{"formula": "hexagonal CsW₃O₉", "sg": "P6/mmm, hexagonal", "case": "neutral V_W center, 26-atom cell", "xc": "DFT (PBEsol)", "near-Fermi-level density of states (DOS, window half-width ≈ 0.4 eV) [states/eV per atom]": 0.634}